Compound; Space group; Method; Number of 2p electrons per oxygen atom in filled states; Centre of gravity of the occupied O 2p states with respect to the top of the valence band [eV]
BaAl2Si2O8; P-3; DFT-r2SCAN; 5.2; -2.09